Simulation summary

| crystal | space group | case | functional | remark | isotropic ⁵⁷Fe hyperfine coupling constant A_iso [MHz] | ⁵⁷Fe dipolar hyperfine parameter A_dip (A∥ = A_iso + 2A_dip) [MHz] |
|---|---|---|---|---|---|---|
| 3C-silicon carbide | - | Fe_Si, 3C polytype, charge -1, spin 5/2, about Td symmetry, nucleus: Fe with 4 C at 2.00 to 2.01 Å, part of the defect and with the most spin | HSE06 | transition-metal guests' couplings missed their lab check; the orbital term is left out, and may be large | -10.6 | 0.00 |
| beta-gallium oxide | C2/m, monoclinic | nearest-neighbor Zr_Ga–Fe_Ga pair, charge +1, spin 5/2, on the Ga site with 6 O at a mean 2.00 Å and the Ga site with 6 O at a mean 2.00 Å, about C1 symmetry, nucleus: Fe with 6 O at 1.92 to 2.18 Å, part of the defect and with the most spin | r2SCAN on HSE06 geometries | transition-metal guests' couplings missed their lab check; the orbital term is left out, and may be large | -16.8 | 0.12 |